compound & symmetry & case & method & remark & result \\
\hline
NaNiAsO₄ & R3̄ & - & PBEsol+DMFT & - & largest persistent d-electron local moment in the paramagnet 1.869 μB; largest instantaneous d-shell magnetic moment 1.905 μB \\
SrLa₂HfO₆ & R3 & - & AM05 & - & calculated largest energy gap near the Fermi level 4.214 eV; calculated HOMO-LUMO gap 4.214 eV \\
AgCu₂Al (110) & P4mm & 8.7 Å thick & r2SCAN & - & density of states within about 0.2 eV of the Fermi energy 0.351 states/eV per atom \\
Y₄SnSbSeS & P2/m & - & LDA & - & density of states within about 0.4 eV of the Fermi energy 0.338 states/eV per atom; mixing enthalpy with respect to P2/m Y₄SnSbSe₂ and P2/m Y₄SnSbS₂ 4.065 meV atom⁻¹ \\
IrPt₂Al₄ & C2/m & - & PBEsol & - & mean atomic volume 15.1 Å^3/atom \\
InCdGaF₆ & P312 & V_F⁰, 27-atom supercell, referenced to the pure elements & r2SCAN & - & E_form 5.16 eV \\
Sn3PtS4Se4 & Pm & Al substituting for Sn (next to 3 S and 3 Se), 1 in 6 & optB88-vdW & doubtful: it includes the strain energy of another functional's geometry & substitutional energy -0.81 eV \\
CaSnO3 & R-3 & (10-11) surface, 4.5 Å film & HSE06 & - & calculated minimum direct energy gap 3.953 eV \\
WMo3Se7Te & P3m1 & - & HSE06+D3(BJ) & - & calculated largest energy gap near the Fermi level 0.885 eV; calculated HOMO-LUMO gap 0.885 eV \\
Be3ZnTe2S2 & Cmm2 & - & optPBE-vdW & - & hole effective mass m_h* harmonically averaged over directions 0.340 m_0; Hill-averaged shear modulus G_H 39.84 GPa; polycrystalline Young's modulus (Hill) 98.97 GPa; Γ-point frequency of the computational cell's topmost phonon branch 548.4 cm⁻¹; mixing enthalpy with respect to P4̄3m Be₃ZnTe₄ and P4̄3m Be₃ZnS₄ 91.24 meV atom⁻¹; Voigt-Reuss-Hill Poisson ratio ν_VRH 0.242 \\
NbNi (101) & P4/mmm & 13.2 Å thick & WC & doubtful: it includes the strain energy of another functional's geometry & surface energy γ 2.44 J/m2 \\
TiRh₂Sn & I4/mmm & W_Ti, sublattice concentration 1/8 & PBEsol & - & substitutional energy 2.63 eV \\